DFT results

Crystal, Theory, Remark, Result
ZrIr2/Si(110) metal-semiconductor junction, r²SCAN with HSE06 band edges, this method failed its lab check, electron barrier 0.41 eV; hole barrier 0.71 eV
ScAs/3C-SiC(001) metal-semiconductor junction, r²SCAN with HSE06 band edges, this method failed its lab check, electron barrier 0.58 eV; hole barrier 1.65 eV
cubic HfC(100)/rhombohedral Ga2O3(01-12) stack, r²SCAN+rVV10 with HSE06 band edges, this method failed a lab check: a barrier's change between two metals on one substrate, electron barrier 1.00 eV; hole barrier 3.64 eV
TiSi2(010) [Cmcm]/chalcopyrite AgInTe2(110) stack, r²SCAN+rVV10 with HSE06 band edges, this method failed a lab check: a barrier's change between two metals on one substrate, electron barrier 0.14 eV; hole barrier 0.66 eV
tetragonal Sn(100)/sulvanite-type Cu3VSe4(110) stack, r²SCAN+rVV10 with HSE06 band edges, this method failed a lab check: a barrier's change between two metals on one substrate, electron barrier 0.97 eV; hole barrier 0.73 eV
hexagonal BaAg5(0001)/tetragonal InGaAs2(100) [zincblende (110)] stack, r²SCAN+rVV10 with HSE06 band edges, this method failed a lab check: a barrier's change between two metals on one substrate, electron barrier 0.07 eV; hole barrier 0.49 eV
trigonal HfTe2(0001)/monoclinic Bi2In4S9(101) stack, r²SCAN+rVV10 with HSE06 band edges, this method failed a lab check: a barrier's change between two metals on one substrate, electron barrier 1.66 eV; hole barrier 0.65 eV
ScAs/c-BN(001) metal-semiconductor junction, r²SCAN with HSE06 band edges, this method failed its lab check, electron barrier 3.08 eV; hole barrier 2.70 eV
orthorhombic BaPd(010)/hexagonal AlN(10-10) stack, r²SCAN+rVV10 with HSE06 band edges, this method failed a lab check: a barrier's change between two metals on one substrate, electron barrier 3.07 eV; hole barrier 2.58 eV
rhombohedral Y2C(0001)/tetragonal ZnF2(100) stack, r²SCAN+rVV10 with HSE06 band edges, this method failed a lab check: a barrier's change between two metals on one substrate, electron barrier 0.24 eV; hole barrier 5.92 eV
cubic YB12(110)/orthorhombic Si2N2O(110) stack, r²SCAN+rVV10 with HSE06 band edges, this method failed a lab check: a barrier's change between two metals on one substrate, electron barrier 3.10 eV; hole barrier 3.55 eV
Pm-3m TiTc(110) on C2/m BaBiO3(111), r²SCAN+rVV10 with HSE06 band edges, this method failed a lab check: a barrier's change between two metals on one substrate, electron barrier -0.39 eV; hole barrier 0.98 eV
ML ZrS3 on a CuZn(110) electrode, r²SCAN+rVV10 with HSE06 band edges, "this method failed a lab check: a barrier's change between two contacts, against spectra", electron barrier 0.036 eV; hole barrier 1.988 eV
cubic LuMg(110)/orthorhombic YAlO3(100) stack, r²SCAN+rVV10 with HSE06 band edges, this method failed a lab check: a barrier's change between two metals on one substrate, electron barrier 2.17 eV; hole barrier 5.19 eV
D03 LaMg3(111)/rhombohedral ZrCl2(0001) stack, r²SCAN+rVV10 with HSE06 band edges, this method failed a lab check: a barrier's change between two metals on one substrate, electron barrier 0.47 eV; hole barrier 0.90 eV
3C-Ag(100)/tetragonal PbTiO3(100) stack, r²SCAN+rVV10 with HSE06 band edges, this method failed a lab check: a barrier's change between two metals on one substrate, electron barrier 0.43 eV; hole barrier 2.42 eV
tetragonal Zr3Te(110)/cubic AlAs(110) stack, r²SCAN+rVV10 with HSE06 band edges, this method failed a lab check: a barrier's change between two metals on one substrate, electron barrier 0.41 eV; hole barrier 1.57 eV
TiNi3/GaN(000-1) metal-semiconductor junction, r²SCAN with HSE06 band edges, this method failed its lab check, electron barrier 1.08 eV; hole barrier 2.07 eV
ML GaSe on a W(110) electrode, r²SCAN+rVV10 with HSE06 band edges, "the sheet didn't stay whole; this method failed a lab check: a barrier's change between two contacts, against spectra", electron barrier 1.325 eV; hole barrier 1.663 eV
hexagonal Co(10-11)/tetragonal Cu2HgSiTe4(110) stack, r²SCAN+rVV10 with HSE06 band edges, this method failed a lab check: a barrier's change between two metals on one substrate, electron barrier 0.27 eV; hole barrier 0.42 eV
orthorhombic ZrTe5(010)/orthorhombic Sr2PdO3(001) stack, r²SCAN+rVV10 with HSE06 band edges, this method failed a lab check: a barrier's change between two metals on one substrate, electron barrier 1.10 eV; hole barrier 0.93 eV
"NiSi/Si(111) metal-semiconductor junction, with segregated Li", r²SCAN with HSE06 band edges, this method failed its lab check, electron barrier 0.50 eV; hole barrier 0.62 eV
Au(001) deposited on PbWO4(101) (scheelite type), r²SCAN+rVV10 with HSE06 band edges, -, electron barrier 2.58 eV
ML ZrSe3 on a TaSe2 electrode, r²SCAN+rVV10 with HSE06 band edges, "this method failed a lab check: a barrier's change between two contacts, against spectra", electron barrier 0.905 eV; hole barrier 0.319 eV
amorphous Ga0.6Si0.4O1.46N0.16 in contact with GaN, r²SCAN with hybrid band edges, a learned potential made the glass; this method failed a lab check: barrier for electrons, electron barrier 1.656 eV
NiGe/InAlAs2(110) metal-semiconductor junction, r²SCAN with HSE06 band edges, this method failed a lab check: a barrier's change between two contacts on one III–V crystal; this method failed a lab check: a barrier's change between two nitrides or other such compounds on Si or Ge, electron barrier 0.52 eV; hole barrier 0.84 eV
hexagonal WC(10-11)/orthorhombic Sn2S3(001) stack, r²SCAN+rVV10 with HSE06 band edges, this method failed a lab check: a barrier's change between two metals on one substrate, electron barrier 0.81 eV; hole barrier 0.41 eV
ScAs/diamond(111) metal-semiconductor junction, r²SCAN with HSE06 band edges, this method failed its lab check, electron barrier 3.88 eV; hole barrier 1.41 eV
P63/mmc AuSn(10-10) on P4mm BaTiO3(100), r²SCAN+rVV10 with HSE06 band edges, this method failed a lab check: a barrier's change between two metals on one substrate, electron barrier 0.13 eV; hole barrier 3.16 eV
orthorhombic PdSi(101)/orthorhombic Sb2Se3(101) stack, r²SCAN+rVV10 with HSE06 band edges, this method failed a lab check: a barrier's change between two metals on one substrate, electron barrier 0.40 eV; hole barrier 0.94 eV
Co(0001) deposited on HfSiO4(101) (zircon type), r²SCAN+rVV10 with HSE06 band edges, -, electron barrier 3.75 eV
Ni(111) deposited on ZrO2-terminated BaZrO3(001) (cubic perovskite type), r²SCAN+rVV10 with HSE06 band edges, -, electron barrier 1.75 eV